First-principles data

Within DFT (r2SCAN), Ga-site Er (Er_Ga) in zinc-blende gallium antimonide (F-43m) (neutral, Er relaxed off the site, like an interstitial beside a vacancy) is found to have an on-site force constant of Er (softest direction) of 5.4 eV/Å², an on-site force constant of Er (intermediate direction) of 8.0 eV/Å² and an on-site force constant of Er (stiffest direction) of 8.0 eV/Å².